compound; space group; case; theory; remark; Y 3d XPS chemical shift vs. the equivalent site in the defect-free crystal [eV]; Y 3d XPS chemical shift vs. the mean of all yttrium sites in the defect-free crystal [eV]
cubic yttrium(III) oxide; #206; interstitial H atom adjacent to an O interstitial (H_i–O_i), charge +1, atom: Y with 7 O at 2.23 to 2.37 Å and 1 H at 2.35 Å, 2.3 Å from the defect; HSE06 ΔSCF on r2SCAN geometries; such values missed their lab check, which had only other elements; 0.52; 0.49